First-principles data

DFT-PBEsol gives Fe substituting for Mn (4-fold site) in Mn5NiS8 (I-4m2) (1 in 10) an a of 6.681 angstrom, a cell parameter along the c axis of 9.465 angstrom, a ⟨d_NN⟩ (dopant site, 4-fold coordination) of 2.119 angstrom and a volume change per atom of -0.892 %. DFT-r2SCAN gives the (11-20) surface of trigonal Sc2AuGa3 intermetallic (P3m1, trigonal) (6.5 Å thick) an average distance from each atom to its closest neighbor of 2.683 angstrom, a film thickness t from the outermost nuclear positions of 4.857 angstrom and a shortest interatomic distance of 2.538 angstrom. DFT-r2SCAN predicts that Nb_{Ta} in trigonal barium lanthanum tantalum oxide (Ba3LaTa2O9) (P-3m1, trigonal) (1 of 6 replaced) has an a of 5.979 angstrom, a cell parameter along the c axis of 7.537 angstrom, a ⟨d_NN⟩ (dopant site, 6-fold coordination) of 2.059 angstrom and a volume change per atom of 0.134 %. DFT-r2SCAN gives Cu_{Ni} (site 2 of 3) in monoclinic platinum nickel germanide (PtNi3Ge4) (Pm, monoclinic) (16.7% Cu doping) an a of 5.384 angstrom, a cell length b of 3.562 angstrom, a cell parameter along the c axis of 5.982 angstrom, a ⟨d_NN⟩ (dopant site, 10-fold coordination) of 2.607 angstrom and a volume change per atom of 1.614 %.